CaTi4O9 (P4/n) by r²SCAN => rms displacement at 298 K (Ca, c) 0.093 Å, rms displacement at 298 K (Ca, perpendicular to c) 0.082 Å, rms displacement at 298 K (Ti, c) 0.092 Å, rms displacement at 298 K (Ti, perpendicular to c) 0.064 Å, rms displacement at 298 K (O, c) 0.101 Å, rms displacement at 298 K (O, perpendicular to c) 0.089 Å